Simulation summary

* magnesite (magnesium carbonate) [R-3c], (10-14) face: DFT-r2SCAN E_surf 0.63 J m⁻²
* TeS₂ (tellurium disulfide) [P2₁2₁2₁], (010) face: r²SCAN+D4 E_surf 0.15 J m⁻²
* (201) CrIrO₅ surface [C2]: DFT-r2SCAN E_surf 0.69 J m⁻²
* (021) Hg₂PoTe surface [Cmmm]: r²SCAN+rVV10 E_surf 0.21 J m⁻²
* (105) AgLa₂O₄ surface [I4/mmm]: DFT-r2SCAN E_surf 0.91 J m⁻²
* (100) B2 TcTi surface: DFT-r2SCAN E_surf 2.77 J m⁻²
* hexagonal BiPO4 [P3121], (10-12) surface: DFT-r2SCAN (remark: perhaps lowered by a distortion) E_surf 0.65 J m⁻²
* (0001) In₂MgSb₂Sn₂ surface [R-3m]: DFT-r2SCAN E_surf 0.43 J m⁻²